compound	case	functional	Si vibrational frequency (lowest of three modes, frozen lattice) [cm^-1]	ν_mid(Si) (middle of 3 modes, fixed host) [cm^-1]	Si vib. freq. (fixed host, max. of 3 modes) [cm^-1]
atomic Si on the stepped Ir(211) surface	1.4 Si atoms/nm², most stable site	rev-vdW-DF2	218	239	295